[transition-state theory on PBEsol with r2SCAN+rVV10's prefactor] single Cu atom adsorbed on Si(111) with a monolayer of H (one atop each top-layer Si atom) (remark: the same calculation in r2SCAN+rVV10 missed its lab check on barriers; the adatom is metastable, as it's lower once it enters or rearranges the surface; only a scale, as the barrier is under 3 kT): jump rate per path along the easiest diffusion direction at 250 °C = 1.4e+11 s⁻¹, jump rate per path along the easiest diffusion direction at 400 °C = 2.8e+11 s⁻¹
[PBEsol ΔSCF on r2SCAN+rVV10 geometries] 1 ML H(fcc)/Ru(0001), O atom (in C2H2F3O2; bonded to C, and to 3 Ru of the surface) of reacted CF3COOH (turned into C2H2F3O2 (with H from the slab, on Ru)), adsorption density 0.99 nm⁻² (remark: its lab check passed, but had no case like this; other products may be lower): O 1s XPS peak position on a Fermi-referenced binding-energy scale calibrated with one measured line = 531.56 eV
[HSE06 on r2SCAN geometries] amorphous InGaZnO4, Ga atom (bonded to 4 O at 1.83 to 1.90 Å), defect-free, melt-quenched sample 7 (remark: such values missed their lab check; a learned potential made the glass): ⁷¹Ga quadrupolar coupling constant C_Q = -15.2 MHz
[RPBE] cubic cobalt (Co) (space group No. 225), N_i migration, FM order, highest TS for 3D diffusion, CN(N–Co) = 4: d_min(N-Co) = 1.73 Å, distance from N to the nearest ideal Co lattice site = 1.46 Å, N hop length = 1.53 Å
[r2SCAN+rVV10] Be-Zr co-doped wurtzite AlN with 12.5% Be and 12.5% Zr on the cation sites, fully relaxed, single Al36Be6Zr6N48 SQS: average Z*_Born(N) for directions perpendicular to c = -2.66 e, mean Z*∥(N), parallel to c = -2.85 e
[RPBE+D4] volume self-diffusion in rhodium (remark: the same calculation in r2SCAN missed its lab check): overall diffusion activation energy (migration plus any defect formation) = 4.68 eV
[transition-state theory on rev-vdW-DF2//r2SCAN+rVV10] a-SiO2 with a surface OH coverage of 4.1 per nm², reaction O-H* + Ru(dmbd)(CO)3 → O-Ru(CO)3(dmbd·H)* (Ru(dmbd)(CO)3 = tricarbonyl(2,3-dimethylbutadiene)ruthenium) at a full inhibitor layer of bis(dimethylamino)dimethylsilane (bound by SiMe2(NMe2)2 + H* → SiC4H12N* + C2H7N; 2.1 per nm²), at a gas pressure of 10 Pa, in a 1.45 nm² simulation cell (remark: not checked against measurements; one patch of a glass that a learned potential made; the slab has a lower form; with estimated vibrations): common logarithm of the forward reaction rate coefficient (per second, from the adsorbed state) at 250 °C = -16.0
[CCSD(T)//PBE0-D3(BJ)] gas-phase reaction MoCl5(SH) → MoCl5 + SH (remark: not checked against measurements): BDE_298 = 79.0 kJ mol⁻¹